Calculated properties

an adlayer of SiCl on Mo/Si-terminated tetragonal MoSi2(110), 1.25 nm² cell by r2SCAN+rVV10//rev-vdW-DF2 (remark: not checked against measurements) -> ΔEf per adsorbate at θ = 0.8 nm⁻² (ref. SiH₄(g), HCl(g), H₂(g)) -1.62 eV, ΔEf per adsorbate at θ = 3.2 nm⁻² (ref. SiH₄(g), HCl(g), H₂(g)) -1.55 eV, ΔEf per adsorbate at θ = 5.6 nm⁻² (ref. SiH₄(g), HCl(g), H₂(g)) -1.57 eV, ΔEf per adsorbate at θ = 7.2 nm⁻² (ref. SiH₄(g), HCl(g), H₂(g)) -1.53 eV, ΔEf per adsorbate at θ = 8.0 nm⁻² (ref. SiH₄(g), HCl(g), H₂(g)) -1.47 eV
adlayer of dmap on Ni-terminated δ-Ni2Si(100) (axes b < a < c), 1.05 nm² cell, dmap: 1-dimethylamino-2-propoxide by optB88-vdW//rev-vdW-DF2 (remark: not checked against measurements; a forced packing, past saturation) -> adlayer formation energy per adsorbate at 4.8 nm⁻², from CH₄(g), H₂O(g), NH₃(g) and H₂(g) 3.92 eV
HCOO on Mo(321), supercell area of 1.11 nm² by optB88-vdW//rev-vdW-DF2 (remark: a forced packing, past saturation) -> ΔEf per adsorbate at θ = 12.6 nm⁻² (ref. H₂O(g), CH₄(g), H₂(g)) 0.85 eV
layer of adsorbed NH on silicon-terminated TaSi₂ (10-12), supercell area of 1.53 nm² by RPBE//rev-vdW-DF2 (remark: not checked against measurements) -> adlayer formation energy per adsorbate at 0.7/nm², with gaseous NH₃ and H₂ as reference states -0.60 eV
HCOO on Rh(111), supercell area of 1.01 nm² by r2SCAN+rVV10//rev-vdW-DF2 (remark: at best metastable in rev-vdW-DF2; a forced packing, past saturation; the slab's lower magnetic state isn't used) -> ΔEf per adsorbate at θ = 10.9 nm⁻² (ref. H₂O(g), CH₄(g), H₂(g)) 2.32 eV, ΔEf per adsorbate at θ = 11.9 nm⁻² (ref. H₂O(g), CH₄(g), H₂(g)) 2.74 eV
CHC-covered Si/Ti-terminated C54-TiSi₂(131) (a < b < c setting), supercell area of 1.11 nm² by rev-vdW-DF2 (remark: not checked against measurements; the surface itself rearranges; at best metastable in rev-vdW-DF2) -> adlayer formation energy per adsorbate at 10.9/nm², with gaseous CH₄ and H₂ as reference states 3.79 eV
adlayer of Cp on Al-terminated γ-TiAl(110), supercell area of 1.83 nm² by r2SCAN+rVV10//rev-vdW-DF2 (remark: not checked against measurements; the slab's lower magnetic state isn't used) -> adlayer formation energy per adsorbate at 0.5/nm², with gaseous CH₄ and H₂ as reference states 6.05 eV, adlayer formation energy per adsorbate at 1.1/nm², with gaseous CH₄ and H₂ as reference states 6.05 eV, adlayer formation energy per adsorbate at 1.6/nm², with gaseous CH₄ and H₂ as reference states 6.05 eV, adlayer formation energy per adsorbate at 2.2/nm², with gaseous CH₄ and H₂ as reference states 6.05 eV, adlayer formation energy per adsorbate at 2.7/nm², with gaseous CH₄ and H₂ as reference states 6.21 eV, adlayer formation energy per adsorbate at 3.3/nm², with gaseous CH₄ and H₂ as reference states 6.28 eV
an adlayer of atomic Si on Si-terminated MnP-type RhSi(011) (axes b < a < c), 1.58 nm² cell by r2SCAN+rVV10//rev-vdW-DF2 (remark: not checked against measurements) -> adlayer formation energy per adsorbate at 16.4/nm², with gaseous SiH₄ and H₂ as reference states -0.20 eV, adlayer formation energy per adsorbate at 17.7/nm², with gaseous SiH₄ and H₂ as reference states -0.14 eV
adlayer of NiCp on Si-terminated NiSi2(111), supercell area of 1.54 nm² by RPBE//rev-vdW-DF2 (remark: not checked against measurements; at best metastable in rev-vdW-DF2) -> mean formation energy per adsorbate at 3.3 per nm², against Ni(s), CH₄(g) and H₂(g) 6.48 eV, mean formation energy per adsorbate at 5.9 per nm², against Ni(s), CH₄(g) and H₂(g) 7.77 eV
an adlayer of atomic Sc on Sc/Si-terminated ScSi(010) (axes c < a < b), 1.16 nm² cell by rev-vdW-DF2 (remark: not checked against measurements; at best metastable in rev-vdW-DF2; the program warned about an electronic state) -> ΔEf per adsorbate at 12.0 nm^-2 vs. Sc(s), mean 0.23 eV
CHC on Ru(0001), supercell area of 1.02 nm² by optB88-vdW//rev-vdW-DF2 (remark: lies above a mixture of thinner and denser layers in rev-vdW-DF2) -> adlayer formation energy per adsorbate at 8.8/nm², with gaseous CH₄ and H₂ as reference states 3.08 eV
N adlayer on the Si-terminated Mo₅Si₃(110) surface, supercell area of 1.01 nm² by r2SCAN+rVV10//rev-vdW-DF2 (remark: not checked against measurements; lies above a mixture of thinner and denser layers in rev-vdW-DF2) -> mean energy of formation per adsorbate from N₂(g) at 4.0 per nm² -0.86 eV, mean energy of formation per adsorbate from N₂(g) at 6.0 per nm² -0.73 eV, mean energy of formation per adsorbate from N₂(g) at 8.0 per nm² -0.68 eV
iridium (211) substrate carrying an adsorbed layer of atomic silicon, supercell area of 1.09 nm² by r2SCAN+rVV10//rev-vdW-DF2 -> adlayer formation energy per adsorbate at 0.9/nm², with gaseous SiH₄ and H₂ as reference states -2.67 eV, adlayer formation energy per adsorbate at 3.7/nm², with gaseous SiH₄ and H₂ as reference states -2.45 eV, adlayer formation energy per adsorbate at 5.5/nm², with gaseous SiH₄ and H₂ as reference states -2.15 eV, adlayer formation energy per adsorbate at 7.3/nm², with gaseous SiH₄ and H₂ as reference states -1.93 eV, adlayer formation energy per adsorbate at 9.1/nm², with gaseous SiH₄ and H₂ as reference states -1.76 eV, adlayer formation energy per adsorbate at 11.0/nm², with gaseous SiH₄ and H₂ as reference states -1.59 eV
an adlayer of OH on Si-terminated NbSi2(10-12), 1.53 nm² cell by rev-vdW-DF2 (remark: not checked against measurements; the surface itself rearranges) -> adlayer formation energy per adsorbate at 7.8/nm², with gaseous H₂O and H₂ as reference states -1.09 eV, adlayer formation energy per adsorbate at 9.8/nm², with gaseous H₂O and H₂ as reference states -1.09 eV, adlayer formation energy per adsorbate at 11.7/nm², with gaseous H₂O and H₂ as reference states -1.05 eV, adlayer formation energy per adsorbate at 13.7/nm², with gaseous H₂O and H₂ as reference states -1.04 eV
OH adsorbed on Al/Ir-terminated IrAl(110), supercell area of 1.02 nm² by rev-vdW-DF2 (remark: not checked against measurements; the surface itself rearranges; lies above a mixture of thinner and denser layers in rev-vdW-DF2) -> adlayer formation energy per adsorbate at 9.8/nm², with gaseous H₂O and H₂ as reference states -0.63 eV
NH₂ adsorbate layer on Si-terminated PtSi(011), indexed with b < a < c, supercell area of 1.58 nm² by optB88-vdW//rev-vdW-DF2 (remark: not checked against measurements; the surface itself rearranges; at best metastable in rev-vdW-DF2; may be far too high, as forms that rebuild the surface were set aside) -> adlayer formation energy per adsorbate at 12.7/nm², with gaseous NH₃ and H₂ as reference states -0.21 eV, adlayer formation energy per adsorbate at 13.3/nm², with gaseous NH₃ and H₂ as reference states 0.02 eV
CH₃O on Cu(111), supercell area of 0.9 nm² by RPBE//rev-vdW-DF2 (remark: a forced packing, past saturation) -> ΔEf per adsorbate at θ = 12.2 nm⁻² (ref. CH₄(g), H₂O(g), H₂(g)) 2.94 eV
SiH₃ adsorbed on Si/Ti-terminated Ti₅Si₃(0001), supercell area of 1.44 nm² by r2SCAN+rVV10//rev-vdW-DF2 (remark: not checked against measurements; the surface itself rearranges; run without spin, with rev-vdW-DF2's change with spin added) -> adlayer formation energy per adsorbate at 6.9/nm², with gaseous SiH₄ and H₂ as reference states -0.85 eV, adlayer formation energy per adsorbate at 8.3/nm², with gaseous SiH₄ and H₂ as reference states -0.54 eV
overlayer of SiCl species on the NiSi(010) slab terminated by both Ni and Si atoms (bulk axes b < a < c), supercell area of 1.16 nm² by rev-vdW-DF2 (remark: not checked against measurements; lies above a mixture of thinner and denser layers in rev-vdW-DF2) -> ΔEf per adsorbate at θ = 3.5 nm⁻² (ref. SiH₄(g), HCl(g), H₂(g)) -1.91 eV, ΔEf per adsorbate at θ = 5.2 nm⁻² (ref. SiH₄(g), HCl(g), H₂(g)) -1.92 eV
layer of Si adatoms on the Al-terminated (001) surface of θ-phase CuAl₂, supercell area of 1.46 nm² by r2SCAN+rVV10//rev-vdW-DF2 (remark: not checked against measurements; at best metastable in rev-vdW-DF2) -> adlayer formation energy per adsorbate at 16.4/nm², with gaseous SiH₄ and H₂ as reference states 0.12 eV, adlayer formation energy per adsorbate at 17.8/nm², with gaseous SiH₄ and H₂ as reference states 0.18 eV
CH₃O adsorbed on Al/Co-terminated CoAl(110), supercell area of 0.91 nm² by RPBE//rev-vdW-DF2 (remark: not checked against measurements; the surface itself rearranges; may include the slab's own magnetism) -> ΔEf per adsorbate at θ = 11.0 nm⁻² (ref. CH₄(g), H₂O(g), H₂(g)) 1.56 eV
layer of adsorbed CH₃O on aluminum-terminated Al₃Ti (110), supercell area of 1.4 nm² by rev-vdW-DF2 (remark: not checked against measurements; the surface itself rearranges) -> ΔEf per adsorbate at θ = 8.6 nm⁻² (ref. CH₄(g), H₂O(g), H₂(g)) -0.21 eV, ΔEf per adsorbate at θ = 10.0 nm⁻² (ref. CH₄(g), H₂O(g), H₂(g)) -0.18 eV
overlayer of F atoms on TiSi(210) (Si termination, b < c < a), supercell area of 0.97 nm² by optB88-vdW//rev-vdW-DF2 (remark: not checked against measurements) -> mean energy of formation per adsorbate from F₂(g) at 1.0 per nm² -4.25 eV, mean energy of formation per adsorbate from F₂(g) at 4.1 per nm² -4.16 eV
C₂H₅ adsorbed on Al/Rh-terminated RhAl(110), supercell area of 1.01 nm² by optB88-vdW//rev-vdW-DF2 (remark: not checked against measurements) -> adlayer formation energy per adsorbate at 1.0/nm², with gaseous CH₄ and H₂ as reference states 1.25 eV, adlayer formation energy per adsorbate at 3.0/nm², with gaseous CH₄ and H₂ as reference states 1.22 eV, adlayer formation energy per adsorbate at 4.0/nm², with gaseous CH₄ and H₂ as reference states 1.20 eV, adlayer formation energy per adsorbate at 4.9/nm², with gaseous CH₄ and H₂ as reference states 1.23 eV, adlayer formation energy per adsorbate at 5.9/nm², with gaseous CH₄ and H₂ as reference states 1.28 eV, adlayer formation energy per adsorbate at 6.9/nm², with gaseous CH₄ and H₂ as reference states 1.48 eV
(100) facet of CoSi, Co/Si-terminated, with adsorbed Co atoms, supercell area of 1.17 nm² by rev-vdW-DF2 (remark: not checked against measurements; lies above a mixture of thinner and denser layers in rev-vdW-DF2) -> ΔEf per adsorbate at 17.9 nm^-2 vs. Co(s), mean 0.41 eV
platinum (111) substrate carrying an adsorbed layer of atomic oxygen, supercell area of 1.29 nm² by optB88-vdW//rev-vdW-DF2 -> mean energy of formation per adsorbate from O₂(g) at 0.8 per nm² -1.34 eV, mean energy of formation per adsorbate from O₂(g) at 2.3 per nm² -1.29 eV, mean energy of formation per adsorbate from O₂(g) at 4.7 per nm² -1.15 eV, mean energy of formation per adsorbate from O₂(g) at 7.0 per nm² -0.99 eV, mean energy of formation per adsorbate from O₂(g) at 9.3 per nm² -0.81 eV, mean energy of formation per adsorbate from O₂(g) at 14.8 per nm² -0.26 eV
Cl adlayer on the Al-terminated RuAl(100) surface, supercell area of 1.07 nm² by RPBE//rev-vdW-DF2 (remark: not checked against measurements) -> mean energy of formation per adsorbate from Cl₂(g) at 0.9 per nm² -2.62 eV, mean energy of formation per adsorbate from Cl₂(g) at 3.7 per nm² -2.42 eV, mean energy of formation per adsorbate from Cl₂(g) at 5.6 per nm² -2.28 eV, mean energy of formation per adsorbate from Cl₂(g) at 7.4 per nm² -2.17 eV, mean energy of formation per adsorbate from Cl₂(g) at 9.3 per nm² -1.88 eV, mean energy of formation per adsorbate from Cl₂(g) at 10.2 per nm² -1.67 eV
an adlayer of NH2 on Ru/Si-terminated CsCl-type RuSi(110), 0.97 nm² cell by rev-vdW-DF2 (remark: not checked against measurements) -> adlayer formation energy per adsorbate at 14.4/nm², with gaseous NH₃ and H₂ as reference states 0.28 eV
O adlayer on the Si-terminated Mo₃Si(110) surface, supercell area of 1.35 nm² by RPBE//rev-vdW-DF2 (remark: not checked against measurements; the surface itself rearranges; may be far too high, as forms that rebuild the surface were set aside) -> mean energy of formation per adsorbate from O₂(g) at 17.0 per nm² -2.50 eV
H adatom layer on Al₃Sc(111) terminated by both Al and Sc atoms, supercell area of 1.16 nm² by RPBE//rev-vdW-DF2 (remark: not checked against measurements) -> mean energy of formation per adsorbate from H₂(g) at 0.9 per nm² -0.30 eV, mean energy of formation per adsorbate from H₂(g) at 3.4 per nm² -0.27 eV, mean energy of formation per adsorbate from H₂(g) at 6.9 per nm² -0.21 eV, mean energy of formation per adsorbate from H₂(g) at 10.3 per nm² -0.14 eV, mean energy of formation per adsorbate from H₂(g) at 13.8 per nm² -0.08 eV, mean energy of formation per adsorbate from H₂(g) at 17.2 per nm² 0.03 eV
adlayer of atomic Mo on Mo/N-terminated β-Mo2N(001), supercell area of 1.08 nm² by RPBE//rev-vdW-DF2 (remark: not checked against measurements) -> ΔEf per adsorbate at 0.9 nm^-2 vs. Mo(s), mean 2.14 eV
adlayer of EtCp on Si-terminated CoSi2(111), supercell area of 1.12 nm² by rev-vdW-DF2 (remark: not checked against measurements; the surface itself rearranges; the thin slab's top layer has slid) -> adlayer formation energy per adsorbate at 4.5/nm², with gaseous CH₄ and H₂ as reference states 6.81 eV